methylated amorphous SiO2 as a model for SiOCH, with 2.8 Si–CH3 nm⁻² and 1.4 OH nm⁻², (1,3-cyclohexadiene)(p-cymene)ruthenium adsorbed on a full inhibitor layer of acetic acid (bound by AcOH + OH* → C2H3O2* + H2O; 0.7 per nm²), 1.45 nm² surface unit cell, gas-phase pressure of 10 Pa by transition-state theory on optB88-vdW//r2SCAN+rVV10 (remark: not checked against measurements; one patch of a glass that a learned potential made; the slab may have a lower form; with estimated vibrations) → log10 θeq of the intact molecule at 250 °C, neglecting reactions -5.7
amorphous Al2O3 surface with an OH density of 7.2 nm⁻², Mo(CO)6 adsorbed on a full inhibitor layer of butylphosphonic acid (bound by BuPO3H2 + OH* → PC4H10O3* + H2O; 5.4 per nm²), 1.11 nm² surface unit cell, gas-phase pressure of 10 Pa by transition-state theory on ωB97M-V//r2SCAN+rVV10 (remark: not checked against measurements; one patch of a glass that a learned potential made; the reference layer relaxed to a lower form; the slab has a lower form; with estimated vibrations) → log10 θeq of the intact molecule at 250 °C, neglecting reactions -8.4
bare W(110) surface, (cyclopentadienyl)tris(dimethylamido)zirconium adsorbed on a full inhibitor layer of aniline (bound by aniline → C6H6N* + ½ H2; 2.0 per nm²), 1.48 nm² surface unit cell, gas-phase pressure of 10 Pa by transition-state theory on rev-vdW-DF2//r2SCAN+rVV10 (remark: not checked against measurements; its electronic state is in doubt; with estimated vibrations) → log10 θeq of the intact molecule at 250 °C, neglecting reactions -6.7
amorphous Si3N4 film surface with NH2 and NH site densities of 4.3 and 4.3 nm⁻², respectively, MoO2Cl2 adsorbed on a full inhibitor layer of HCOOH (bound by HCOOH + NH2* → CHO2* + NH3; 4.3 per nm²), less one molecule per cell,, 1.16 nm² surface unit cell, gas-phase pressure of 10 Pa by transition-state theory on ωB97M-V//r2SCAN+rVV10 (remark: not checked against measurements; one patch of a glass that a learned potential made; the slab has a lower form; with estimated vibrations) → log10 θeq of the intact molecule at 400 °C, neglecting reactions -3.4